HSE run on Ge4SSe3, neutral Se vacancy (VSe) (site 2 of 3) in a sheet, cell size N_atoms = 32 finished: electron affinity = 3.38 eV
GGA-PBE run on YSc2N3 (I4/mmm), (110) facet, 9.3-Å-thick slab finished: electron affinity = 3.14 eV